r2SCAN+rVV10 predicts that ordered LaAs₀.₂P₀.₈ (Immm) has an elastic constant (C44) of 35.6 GPa, an elastic constant (C55) of 73.2 GPa and an elastic constant (C66) of 35.7 GPa. DFT-r2SCAN predicts that N3 W1 Y1 (Ama2) has an elastic constant (C44) of 35.3 GPa, an elastic constant (C55) of 93.1 GPa and an elastic constant (C66) of 85.7 GPa.